First-principles data

Compound	Space group	System	Method	Remark	Result
calcite-type GaBO3	-	(0001) biaxial strain, ε = +2.4%	r2SCAN	-	mean in-plane stress, positive in tension 11.96 GPa
K2Se3	Cmc21, orthorhombic	(010) biaxial strain, ε = -2%	CHGNet 0.3.0 (machine-learned potential)	doubtful: it relaxed to a cell whose proportions differ from the given one's by over 8%; without LO-TO splitting	highest zone-center phonon frequency 179 cm⁻¹
SnBr2	-	sheet	r2SCAN	-	ionization potential 6.57 eV
In3Cu5O4	Pm	-	SCAN	doubtful: it includes the strain energy of another functional's geometry	formation energy -0.54 eV per atom
SrInBi	P63/mmc, hexagonal	-	PBEsol	-	density of states within about 0.2 eV of the Fermi level 0.466 states/eV per atom
ScInAlN3	I4mm, tetragonal	-	PBE	-	formation energy -0.78 eV per atom
WMoS3Se	P3m1, trigonal	-4.5% uniaxial deformation along [0001]	GFN1-xTB (tight binding)	doubtful: it relaxed to a cell whose proportions differ from the given one's by over 8%	energy relative to the unstrained cell 12.78 meV/atom; uniaxial stress, positive in tension -5.771 GPa
CuF2	P42/mnm, tetragonal	-	PBE	-	net magnetic moment 0.00 μB per atom
Fe2O3	R-3c, rhombohedral	(0001) biaxial strain, ε = -3%	PBEsol	-	strain normal to the (0001) plane 3.773 %
SiNiGe	P63/mmc, hexagonal	-	r2SCAN	-	calculated band gap 0.00 eV
HfZr2VO8	Pmm2	-	PBE	-	formation energy -3.02 eV per atom
HfMoSe2Te2	-	sheet	r2SCAN	-	density of states within about 0.2 eV of the Fermi level 0.541 states/eV per atom